- wurtzite AlN [P63mc], S on N's site next to Zr on Al's site, charge +1, spin 1/2, about Cs symmetry, nucleus: Al with 3 N at 1.85 to 1.86 Å and 1 S at 2.20 Å, 3.83 Å from the atom with the most spin: HSE06 (remark: the isotropic part lacks core polarization) a_iso(²⁷Al) 31.3 MHz, ²⁷Al dipolar hyperfine coupling b (A∥ = a_iso + 2b) 2.81 MHz
- α-Al2O3 [R-3c], La on Al's site next to Zn on Al's site, charge 0, spin 1/2, about C1 symmetry, nucleus: Al with 6 O at 1.85 to 1.96 Å, 1.9 Å from the atom with the most spin: HSE06 (remark: the isotropic part lacks core polarization) a_iso(²⁷Al) -12.0 MHz, ²⁷Al dipolar hyperfine coupling b (A∥ = a_iso + 2b) 1.98 MHz